Relaxed structures from a DFT study of Te on Sb's site at the Ga core of the 30° Shockley partial in GaSb (F-43m)

They can include metastable forms and reference structures, such as a clean host or a free molecule. Learned potentials proposed many of the starting structures, and made any amorphous part.

The defect in the dipole's cell (Ga288Sb287Te, charge +1), relaxed in r2SCAN:
576
Lattice="23.1983 -21.2788 1.0439 21.9976 21.2788 -0.9209 0 0 17.3492" pbc="T T T"
Sb 13.516 10.178 -0.389
Ga 31.071 11.068 -0.313
Sb 18.604 6.637 -0.198
Sb 26.125 6.624 -0.165
Ga 21.114 7.512 -0.164
Ga 28.615 7.51 -0.226
Sb 21.084 10.166 -0.177
Sb 28.588 10.159 -0.227
Ga 23.59 11.047 -0.171
Ga 16.042 11.051 -0.249
Sb 16.07 13.716 -0.219
Ga 26.09 14.588 -0.164
Ga 18.673 3.984 -0.127
Ga 26.199 3.973 -0.108
Sb 23.591 13.703 -0.132
Ga 18.593 14.593 -0.144
Sb 26.119 17.243 -0.084
Sb 18.659 17.251 -0.054
Ga 21.181 18.152 -0.026
Sb 14.02 -0.482 0.149
Ga 16.463 0.45 0.058
Ga 23.829 0.431 0.05
Ga 14.038 -3.144 0.304
Ga 29.069 -3.099 0.264
Sb 31.692 -7.506 0.433
Sb 34.223 -3.883 0.43
Ga 11.61 -6.826 0.501
Ga 34.21 -6.572 0.535
Sb 11.628 -4.214 0.509
Sb 9.078 -7.581 0.641
Ga 6.607 -3.132 0.773
Ga 36.762 -3.044 0.932
Sb 6.649 -0.455 0.934
Ga 4.213 0.479 1.047
Sb 44.596 -0.46 1.182
Ga 42.123 0.446 1.248
Sb 4.566 3.12 1.305
Sb 36.943 -0.384 1.405
Ga 7.123 3.987 1.375
Sb 7.18 6.648 1.478
Ga 37.4 4.084 1.615
Sb 37.347 6.714 1.656
Ga 9.717 7.497 1.691
Sb 12.361 3.043 1.831
Te 34.823 3.244 1.834
Ga 32.341 7.576 1.798
Sb 32.341 10.211 1.828
Ga 12.256 11.093 1.753
Ga 14.867 3.974 1.948
Sb 14.811 6.634 1.862
Sb 29.875 6.643 1.937
Sb 17.31 10.175 1.933
Sb 10.367 -0.676 2.004
Ga 29.933 3.993 2.004
Sb 22.372 6.624 2.014
Ga 17.329 7.516 1.955
Ga 24.871 7.506 2.005
Sb 24.839 10.159 1.994
Ga 27.336 11.039 1.951
Ga 19.826 11.052 1.989
Sb 19.839 13.71 2.029
Sb 27.33 13.689 1.985
Ga 22.349 14.595 2.048
Sb 32.513 -0.438 2.124
Sb 19.942 3.091 2.066
Sb 27.458 3.086 2.064
Ga 22.443 3.972 2.076
Sb 22.401 17.252 2.137
Ga 24.907 18.15 2.113
Sb 25.131 -0.456 2.209
Ga 20.098 0.443 2.241
Ga 27.622 0.432 2.166
Ga 22.77 -17.263 2.349
Sb 17.611 -0.449 2.288
Ga 12.736 0.436 2.262
Sb 20.265 -18.168 2.384
Sb 22.836 -14.609 2.429
Ga 25.348 -13.724 2.44
Ga 22.832 -6.641 2.439
Sb 22.771 -3.987 2.37
Ga 17.756 -3.102 2.395
Ga 25.274 -3.108 2.374
Ga 17.859 -13.706 2.493
Sb 17.853 -11.057 2.519
Sb 25.371 -11.066 2.472
Ga 20.354 -10.176 2.472
Ga 27.887 -10.187 2.519
Sb 20.33 -7.524 2.455
Sb 27.88 -7.527 2.493
Ga 15.316 -6.659 2.535
Sb 15.274 -4.006 2.482
Sb 30.355 -3.978 2.479
Ga 32.868 -3.062 2.531
Ga 30.396 -6.641 2.575
Ga 10.337 -3.264 2.615
Sb 32.942 -11.101 2.685
Ga 12.851 -10.216 2.661
Sb 12.836 -7.576 2.693
Sb 35.478 -7.505 2.739
Ga 34.822 0.638 2.722
Ga 7.824 -6.714 2.827
Sb 7.841 -4.072 2.887
Ga 38.009 -6.655 2.981
Ga 8.11 0.451 2.993
Sb 38.064 -3.991 3.071
Ga 40.616 -3.131 3.168
Sb 3.049 -0.46 3.22
Ga 0.577 0.454 3.287
Sb 40.895 -0.475 3.403
Ga 38.427 0.377 3.509
Sb 8.432 3.066 3.53
Sb 38.53 3.072 3.748
Ga 10.999 3.882 3.923
Sb 10.995 6.572 3.893
Ga 36.118 7.568 3.857
Sb 13.517 10.177 3.95
Sb 33.593 6.789 3.968
Ga 13.515 7.498 4.004
Ga 31.088 11.058 4.024
Ga 33.567 4.189 4.091
Sb 18.597 6.629 4.141
Ga 28.625 7.523 4.116
Sb 28.594 10.171 4.11
Ga 16.038 11.06 4.089
Sb 16.058 13.727 4.122
Sb 16.151 3.089 4.16
Sb 31.18 3.072 4.153
Ga 18.666 3.973 4.214
Ga 26.201 3.972 4.23
Sb 26.135 6.625 4.17
Ga 21.108 7.509 4.175
Sb 21.085 10.165 4.16
Ga 23.591 11.049 4.167
Sb 23.602 13.706 4.203
Ga 18.583 14.594 4.201
Ga 26.105 14.594 4.172
Sb 26.156 17.253 4.25
Ga 31.27 0.389 4.31
Sb 23.712 3.086 4.255
Sb 18.638 17.252 4.298
Ga 21.158 18.15 4.319
Sb 21.395 -0.45 4.395
Sb 28.8 -0.463 4.391
Ga 16.294 0.445 4.426
Ga 23.88 0.436 4.372
Sb 23.998 -18.162 4.511
Ga 26.521 -17.261 4.526
Ga 21.511 -3.102 4.529
Sb 13.793 -0.477 4.544
Ga 19.019 -17.268 4.566
Sb 19.085 -14.612 4.645
Sb 26.596 -14.605 4.613
Ga 21.588 -13.722 4.606
Sb 21.6 -11.066 4.638
Ga 24.108 -10.184 4.636
Sb 24.089 -7.528 4.618
Ga 26.6 -6.654 4.646
Ga 19.079 -6.643 4.625
Sb 19.02 -3.991 4.561
Sb 26.542 -3.999 4.567
Ga 14.01 -3.126 4.645
Ga 29.048 -3.108 4.611
Ga 29.121 -13.727 4.68
Sb 29.157 -11.062 4.702
Ga 16.61 -10.178 4.701
Sb 16.585 -7.53 4.689
Sb 14.121 -11.08 4.795
Ga 31.683 -10.183 4.826
Sb 31.698 -7.505 4.769
Ga 11.547 -6.65 4.848
Sb 34.247 -3.887 4.769
Ga 34.219 -6.575 4.869
Sb 11.523 -3.982 4.862
Sb 9.072 -7.574 4.979
Ga 6.667 -3.145 5.104
Ga 36.815 -3.094 5.25
Sb 6.915 -0.479 5.21
Ga 34.905 0.703 5.236
Ga 4.415 0.452 5.337
Sb 44.51 -0.46 5.554
Ga 42.034 0.448 5.638
Sb 4.594 3.109 5.631
Sb 37.188 -0.472 5.698
Ga 7.137 3.979 5.693
Sb 7.191 6.643 5.803
Ga 37.358 4.078 5.931
Sb 37.37 6.709 5.999
Ga 9.723 7.496 6.022
Sb 34.894 3.198 6.108
Ga 12.255 11.094 6.09
Sb 12.322 3.024 6.188
Sb 14.799 6.617 6.204
Ga 32.347 7.572 6.186
Sb 32.341 10.208 6.183
Ga 14.847 3.951 6.293
Ga 29.93 3.989 6.313
Sb 22.374 6.625 6.349
Sb 29.875 6.641 6.276
Ga 17.319 7.506 6.293
Ga 24.873 7.504 6.338
Sb 17.307 10.167 6.267
Sb 24.838 10.156 6.33
Ga 19.824 11.045 6.325
Ga 27.335 11.034 6.292
Sb 27.324 13.683 6.33
Sb 32.738 -0.387 6.414
Sb 19.948 3.091 6.401
Sb 27.452 3.086 6.405
Ga 22.447 3.972 6.413
Sb 19.844 13.703 6.361
Ga 22.354 14.594 6.379
Ga 24.917 18.156 6.436
Ga 20.124 0.443 6.537
Sb 22.41 17.251 6.462
Sb 17.645 -0.455 6.558
Sb 25.096 -0.459 6.576
Ga 27.572 0.433 6.551
Sb 20.241 -18.165 6.723
Ga 22.753 -17.263 6.688
Sb 22.768 -3.989 6.713
Ga 17.758 -3.107 6.718
Ga 25.268 -3.11 6.715
Sb 22.828 -14.608 6.769
Ga 17.865 -13.697 6.829
Ga 25.34 -13.716 6.78
Sb 25.371 -11.059 6.809
Ga 20.357 -10.172 6.813
Sb 20.329 -7.52 6.799
Sb 27.888 -7.518 6.829
Ga 22.83 -6.642 6.781
Sb 15.278 -4.011 6.801
Sb 30.376 -3.96 6.809
Ga 12.568 0.42 6.763
Sb 17.858 -11.05 6.861
Ga 27.889 -10.18 6.859
Ga 15.322 -6.664 6.86
Ga 30.408 -6.628 6.909
Ga 32.893 -3.027 6.855
Sb 32.943 -11.102 7.021
Ga 12.85 -10.221 6.964
Sb 12.84 -7.582 6.958
Sb 35.472 -7.504 7.082
Ga 10.306 -3.26 7.14
Ga 7.817 -6.726 7.172
Ga 38.002 -6.656 7.335
Sb 7.817 -4.087 7.261
Sb 38.046 -3.991 7.443
Ga 40.589 -3.119 7.52
Sb 3.105 -0.453 7.48
Ga 7.937 0.477 7.499
Ga 0.63 0.456 7.564
Sb 10.289 -0.668 7.752
Sb 40.769 -0.454 7.799
Sb 8.392 3.089 7.886
Ga 38.286 0.483 7.951
Sb 38.517 3.142 8.092
Sb 10.984 6.579 8.235
Ga 36.11 7.574 8.188
Ga 10.977 3.893 8.272
Ga 33.627 4.023 8.322
Sb 33.626 6.674 8.308
Ga 13.509 7.499 8.342
Sb 13.516 10.177 8.286
Sb 28.59 10.156 8.448
Ga 16.042 11.05 8.425
Ga 31.073 11.062 8.361
Sb 16.171 3.087 8.496
Sb 31.17 3.119 8.487
Ga 18.673 3.984 8.549
Sb 18.604 6.637 8.477
Sb 26.127 6.623 8.51
Ga 21.114 7.512 8.512
Ga 28.619 7.506 8.455
Sb 21.084 10.166 8.498
Ga 23.59 11.047 8.504
Sb 16.07 13.715 8.456
Sb 23.591 13.703 8.543
Ga 18.593 14.593 8.531
Ga 26.09 14.588 8.512
Ga 31.4 0.476 8.56
Sb 23.708 3.083 8.595
Ga 26.199 3.972 8.569
Sb 26.118 17.243 8.591
Sb 18.658 17.251 8.621
Ga 21.18 18.152 8.649
Sb 21.34 -0.451 8.746
Sb 28.911 -0.45 8.688
Ga 16.462 0.449 8.732
Ga 23.828 0.431 8.725
Sb 24.006 -18.161 8.836
Ga 26.529 -17.264 8.849
Sb 14.019 -0.483 8.824
Ga 19.024 -17.263 8.919
Sb 26.601 -14.608 8.94
Ga 21.586 -13.719 8.947
Sb 19.005 -3.987 8.901
Sb 26.555 -3.987 8.902
Ga 21.498 -3.102 8.867
Ga 29.066 -3.1 8.94
Sb 19.083 -14.607 8.986
Ga 29.127 -13.738 9.009
Sb 21.606 -11.063 8.976
Sb 29.158 -11.07 9.037
Ga 16.597 -10.18 9.039
Ga 24.112 -10.179 8.976
Sb 16.569 -7.53 9.03
Sb 24.098 -7.523 8.955
Ga 19.064 -6.64 8.965
Ga 26.609 -6.644 8.981
Ga 14.038 -3.145 8.979
Sb 14.098 -11.059 9.134
Sb 31.692 -7.507 9.108
Sb 34.229 -3.883 9.11
Ga 31.682 -10.186 9.161
Ga 11.61 -6.827 9.175
Ga 34.21 -6.57 9.21
Sb 11.629 -4.214 9.183
Sb 9.08 -7.585 9.314
Ga 6.607 -3.133 9.448
Ga 36.774 -3.042 9.606
Sb 6.649 -0.455 9.609
Ga 4.213 0.479 9.721
Sb 44.596 -0.46 9.857
Ga 42.123 0.446 9.923
Sb 4.564 3.12 9.979
Ga 7.12 3.987 10.049
Sb 36.936 -0.395 10.084
Sb 7.179 6.648 10.152
Ga 37.32 4.062 10.299
Sb 37.359 6.698 10.333
Ga 9.716 7.497 10.366
Ga 12.255 11.093 10.427
Sb 12.361 3.044 10.505
Sb 34.837 3.221 10.509
Sb 14.811 6.634 10.536
Ga 32.355 7.569 10.476
Sb 32.342 10.205 10.502
Ga 14.867 3.975 10.623
Sb 29.884 6.636 10.612
Ga 17.328 7.517 10.63
Sb 17.31 10.176 10.609
Ga 27.338 11.038 10.626
Sb 10.367 -0.676 10.679
Sb 19.944 3.092 10.741
Sb 27.462 3.087 10.74
Ga 29.942 3.983 10.683
Sb 22.373 6.624 10.689
Ga 24.873 7.505 10.68
Sb 24.84 10.158 10.669
Ga 19.825 11.052 10.664
Sb 19.839 13.71 10.704
Sb 27.331 13.688 10.66
Ga 22.349 14.595 10.723
Sb 32.521 -0.442 10.805
Ga 27.621 0.433 10.841
Ga 22.446 3.972 10.753
Sb 22.4 17.252 10.811
Ga 24.907 18.151 10.788
Sb 25.131 -0.456 10.884
Ga 12.736 0.437 10.936
Ga 20.098 0.443 10.916
Ga 22.769 -17.264 11.023
Sb 22.771 -3.986 11.044
Ga 25.274 -3.107 11.048
Sb 17.611 -0.449 10.962
Sb 20.266 -18.167 11.058
Sb 22.836 -14.61 11.103
Ga 25.347 -13.725 11.115
Sb 25.37 -11.067 11.146
Ga 20.356 -10.173 11.147
Sb 20.332 -7.521 11.13
Ga 22.833 -6.64 11.114
Ga 17.756 -3.101 11.069
Ga 17.854 -13.701 11.168
Sb 17.857 -11.054 11.194
Ga 27.886 -10.189 11.194
Sb 27.878 -7.53 11.167
Ga 15.316 -6.659 11.21
Ga 30.393 -6.644 11.25
Sb 15.275 -4.006 11.156
Sb 30.352 -3.983 11.152
Ga 32.861 -3.061 11.204
Ga 12.849 -10.215 11.335
Ga 10.337 -3.265 11.289
Ga 34.809 0.704 11.328
Sb 32.941 -11.101 11.36
Sb 12.836 -7.575 11.368
Sb 35.477 -7.505 11.414
Ga 7.825 -6.717 11.5
Sb 7.842 -4.074 11.561
Ga 38.01 -6.659 11.657
Sb 38.066 -3.997 11.745
Ga 8.111 0.451 11.668
Ga 40.614 -3.13 11.843
Sb 3.049 -0.46 11.895
Ga 0.577 0.455 11.961
Sb 40.891 -0.474 12.076
Ga 38.426 0.39 12.179
Sb 8.431 3.066 12.203
Sb 38.544 3.084 12.405
Ga 36.112 7.568 12.516
Ga 10.998 3.882 12.597
Sb 10.995 6.572 12.567
Sb 13.516 10.178 12.625
Ga 33.619 4.173 12.665
Sb 33.593 6.779 12.653
Ga 13.515 7.498 12.679
Ga 31.09 11.056 12.695
Sb 16.152 3.089 12.835
Sb 31.208 3.086 12.83
Sb 18.598 6.63 12.815
Sb 26.139 6.625 12.845
Ga 21.108 7.509 12.849
Ga 28.629 7.52 12.785
Sb 21.085 10.165 12.834
Sb 28.596 10.169 12.784
Ga 23.591 11.049 12.841
Ga 16.038 11.06 12.765
Sb 16.058 13.727 12.799
Ga 26.106 14.594 12.846
Sb 23.717 3.087 12.932
Ga 18.666 3.974 12.889
Ga 26.207 3.971 12.906
Sb 23.602 13.707 12.877
Ga 18.583 14.595 12.876
Sb 26.156 17.253 12.924
Ga 23.881 0.437 13.046
Ga 31.272 0.404 12.98
Sb 18.638 17.253 12.973
Ga 21.158 18.151 12.995
Sb 28.804 -0.459 13.064
Sb 21.396 -0.45 13.07
Ga 16.294 0.445 13.101
Sb 23.997 -18.161 13.187
Ga 19.026 -17.267 13.245
Ga 26.52 -17.262 13.201
Sb 19.021 -3.99 13.236
Sb 26.543 -3.997 13.241
Ga 21.512 -3.101 13.203
Sb 13.793 -0.477 13.218
Sb 19.088 -14.611 13.316
Sb 26.596 -14.606 13.288
Ga 21.589 -13.721 13.28
Sb 21.602 -11.064 13.312
Ga 24.109 -10.182 13.311
Sb 24.09 -7.527 13.292
Ga 26.6 -6.652 13.32
Ga 19.08 -6.641 13.3
Ga 14.011 -3.125 13.319
Ga 29.049 -3.104 13.282
Ga 29.12 -13.727 13.354
Sb 29.157 -11.063 13.377
Ga 16.609 -10.176 13.373
Sb 16.586 -7.529 13.364
Sb 31.697 -7.506 13.443
Sb 34.247 -3.885 13.441
Sb 14.122 -11.08 13.468
Ga 31.682 -10.183 13.5
Ga 11.547 -6.65 13.522
Ga 34.218 -6.572 13.542
Sb 11.524 -3.981 13.535
Sb 9.073 -7.575 13.653
Ga 6.668 -3.146 13.778
Ga 34.897 0.683 13.842
Ga 36.816 -3.091 13.919
Sb 6.915 -0.48 13.885
Ga 4.416 0.451 14.012
Sb 44.51 -0.459 14.229
Ga 42.034 0.448 14.309
Sb 4.594 3.109 14.306
Sb 37.182 -0.471 14.36
Ga 7.137 3.979 14.368
Sb 7.192 6.643 14.477
Ga 37.353 4.077 14.58
Sb 34.893 3.186 14.743
Sb 37.372 6.708 14.658
Ga 9.724 7.497 14.697
Ga 32.345 7.581 14.845
Ga 12.255 11.095 14.765
Sb 12.321 3.024 14.862
Sb 14.798 6.617 14.879
Sb 17.307 10.167 14.942
Sb 32.34 10.216 14.861
Ga 14.847 3.951 14.967
Ga 29.942 3.989 14.974
Sb 22.375 6.625 15.023
Sb 29.877 6.642 14.95
Ga 17.319 7.506 14.968
Ga 24.874 7.505 15.011
Sb 24.839 10.157 15.005
Ga 19.824 11.045 15
Ga 27.335 11.035 14.964
Sb 19.844 13.704 15.036
Sb 27.324 13.683 15.004
Sb 32.745 -0.388 15.077
Sb 19.949 3.092 15.076
Sb 27.462 3.088 15.084
Ga 22.448 3.972 15.087
Ga 22.354 14.594 15.054
Sb 22.411 17.251 15.137
Ga 24.918 18.156 15.111
Sb 17.645 -0.454 15.233
Ga 20.125 0.443 15.212
Ga 27.574 0.434 15.222
Sb 25.097 -0.458 15.251
Sb 20.246 -18.165 15.401
Ga 22.756 -17.263 15.368
Sb 22.829 -14.607 15.443
Sb 22.769 -3.988 15.388
Ga 17.758 -3.106 15.393
Ga 25.27 -3.108 15.39
Ga 12.569 0.42 15.438
Ga 17.866 -13.696 15.497
Ga 25.341 -13.716 15.455
Sb 25.371 -11.059 15.484
Sb 17.859 -11.049 15.533
Ga 20.358 -10.171 15.487
Ga 27.889 -10.18 15.534
Sb 20.33 -7.519 15.473
Sb 27.887 -7.519 15.503
Ga 15.322 -6.662 15.534
Ga 22.831 -6.641 15.456
Sb 15.278 -4.01 15.476
Sb 30.374 -3.962 15.481
Ga 32.888 -3.024 15.522
Ga 12.85 -10.218 15.633
Sb 12.84 -7.58 15.633
Ga 30.407 -6.629 15.582
Sb 32.943 -11.102 15.695
Sb 35.472 -7.503 15.755
Ga 7.818 -6.726 15.846
Ga 10.306 -3.26 15.814
Sb 7.817 -4.087 15.935
Ga 38 -6.651 16.011
Sb 38.043 -3.985 16.117
Ga 40.588 -3.12 16.195
Sb 3.105 -0.453 16.155
Ga 0.63 0.456 16.239
Ga 7.937 0.476 16.173
Sb 10.29 -0.669 16.427
Sb 40.772 -0.456 16.473
Ga 38.287 0.473 16.604
Sb 8.393 3.088 16.56
Sb 38.514 3.133 16.739
Ga 36.122 7.581 16.841
Ga 10.977 3.893 16.947
Ga 33.597 4.062 16.891
Sb 10.985 6.579 16.909
Sb 33.63 6.703 16.982
Ga 13.509 7.5 17.017
Ga 31.405 0.467 17.215
Sb 16.171 3.087 17.17
Sb 31.169 3.111 17.168
Sb 23.708 3.083 17.27
Sb 21.341 -0.451 17.421
Sb 28.912 -0.448 17.362
Sb 24.01 -18.162 17.514
Ga 26.532 -17.264 17.525
Ga 21.499 -3.102 17.542
Ga 19.028 -17.261 17.595
Sb 26.602 -14.607 17.615
Ga 21.588 -13.719 17.621
Sb 24.099 -7.523 17.629
Ga 19.065 -6.64 17.64
Sb 19.005 -3.987 17.575
Sb 26.557 -3.986 17.576
Sb 19.083 -14.605 17.656
Ga 29.129 -13.737 17.685
Sb 21.606 -11.063 17.65
Sb 29.159 -11.07 17.712
Ga 16.599 -10.179 17.711
Ga 24.113 -10.179 17.65
Sb 16.569 -7.529 17.705
Ga 26.61 -6.643 17.656
Sb 14.099 -11.053 17.805
Ga 31.682 -10.185 17.836
